DFT results

Compound, Space group, Method, Result
MoSi₆TaW, "Fmm2, No. 42", HSE06, ΔE_f -0.44 eV/atom
GaLaTe₂, "Pmc2₁, No. 26", r2SCAN, harmonic mean of the directional hole effective masses 0.394 mₑ; frequency of the highest optical mode at Γ in the computed cell 184.0 cm⁻¹